Compound, Space group, System, expt., Theory, Remark, Result
Zr₄ZnCdO, "P-1, No. 2", -, -, MACE-MPA-0 (machine-learned potential), -, enthalpy of formation -0.84 eV/atom
SrPtIn, Pnma, -, -, MACE-MPA-0 (machine-learned potential), -, enthalpy of formation -0.78 eV/atom
MgZn₂Cl₆, "C2/m, No. 12", -2.25% (001) biaxial strain, -, rVV10, doubtful, orientationally averaged effective hole mass (harmonic average) 1.089 m_0
Ba2HfBiO6, C2/m, -, -, PBEsol, -, theoretical density 8.133 g cm⁻³; mean distance to the closest neighbouring atom 2.217 Å; unit-cell parameter a 10.42 Å; lattice parameter b 6.017 Å; c lattice constant 6.060 Å; conventional-cell β 125.4 deg
NbSn, "I4/mmm, No. 139", uniaxial strain ∥ [001]: +1.6%, -, r2SCAN, -, unit-cell parameter a 3.449 Å; c lattice constant 15.31 Å; theoretical density 7.717 g cm⁻³; mean distance to the closest neighbouring atom 2.883 Å; distance from tin to the closest atom in its first coordination shell 2.927 Å; longest Sn bond length in the first coordination shell 3.071 Å
InGa₃P₃As, "R3m, No. 160", -, -, HSE06, -, computed band gap E_g 1.20 eV
FeB-type MnB, "Pnma, No. 62", uniaxial strain ∥ [010]: +0.75%, unstrained MnB (Pnma): saturation moment per atom 0.96 μB, PBEsol, -, net magnetic moment μ 0.88 μB per atom
P₃Cl₁₄Br, "I4/m, No. 87", -, -, AM05, doubtful, orientationally averaged effective hole mass (harmonic average) 3.849 m_0
Ir₈Ni, "I4/mmm, No. 139", -, -, GFN1-xTB (tight binding), -, Voigt–Reuss–Hill shear modulus 68.11 GPa; Hill Young's modulus E_H 179.7 GPa; stiffness matrix element C11 282.0 GPa; stiffness matrix element C12 107.6 GPa; stiffness matrix element C13 111.0 GPa; stiffness matrix element C33 269.0 GPa
Sc₆IrCo₅, "Cmmm, No. 65", uniaxial strain ∥ [001]: +3%, -, SevenNet-0 (machine-learned potential), -, "total energy per atom referenced to zero strain 3.649 meV atom⁻¹; σ (uniaxial, tension positive) 2.575 GPa"
RbLi3Ta4O12, Im-3, -, -, PBEsol, -, enthalpy of formation -2.72 eV/atom
U₄B₃C₅, "Pmm2, No. 25", uniaxial strain ∥ [100]: +1.2%, -, PBEsol, -, computed band gap E_g 0.00 eV
Mn4SnSb3, P-6m2, spins 120° spiral, -, PBEsol, doubtful, energy relative to the solution from a ferromagnetic initial guess 73.38 meV per Mn atom
CuAl₂O₄ spinel, -, -, "a = 8.079 Å (spinel, quenched from 1173 K, X-ray diffraction), density 4.625 g/cm³ (spinel, X-ray density)", r2SCAN, -, unit-cell parameter a 8.072 Å; theoretical density 4.585 g cm⁻³; mean distance to the closest neighbouring atom 1.914 Å; distance from aluminum to the closest atom in its first coordination shell 1.908 Å; longest Al bond length in the first coordination shell 1.908 Å
TiTa3Si2C6, P3m1, -, -, HSE06, doubtful: it includes the strain energy of another functional's geometry, enthalpy of formation -0.07 eV/atom
V₅Pt₇, "C2/m, No. 12", -, -, PBEsol, -, theoretical density 16.01 g cm⁻³; mean distance to the closest neighbouring atom 2.628 Å; unit-cell parameter a 8.593 Å; lattice parameter b 3.807 Å; c lattice constant 10.81 Å; conventional-cell β 108.2 deg
CdZn₄Se₃Te₂, "Cm, No. 8", -0.8% (001) biaxial strain, -, LDA, doubtful, orientationally averaged effective hole mass (harmonic average) 0.153 m_0
MgAl₁₀O₁₆, "R3m, No. 160", uniaxial strain ∥ [1-100]: -1.6%, -, PBEsol, -, mean atomic volume 9.3 Å³ per atom
Au₃Ag₄Co₂In₃, "P3m1, No. 156", -, -, HSE06, -, mean atomic volume 18.4 Å³ per atom
Pb₂In₂S₃Po₂, "P-3m1, No. 164", +1.6% (0001) biaxial strain, -, rVV10, -, N(E) within ~0.2 eV of E_F 0.166 states/eV per atom
VMnIrRh, Pmmm, "+4.5% biaxial strain in the (001) plane, other dimensions held", -, LDA, doubtful, element-resolved orbital moment for the most magnetic element 0.037 μ_B; total energy per atom referenced to zero strain 93.80 meV atom⁻¹; average in-plane stress (tensile positive) 23.51 GPa
Pb2Cu2Cr2TeS5, Pm, -, -, r2SCAN, -, net magnetic moment μ 0.50 μB per atom
Zr₄RhCo, "I422, No. 97", -, -, r2SCAN, -, enthalpy of formation -0.38 eV/atom
Cd2Pb4I11Br, Pm, -, -, vdW-DF-C09, doubtful: it includes the strain energy of another functional's geometry, enthalpy of formation -1.07 eV/atom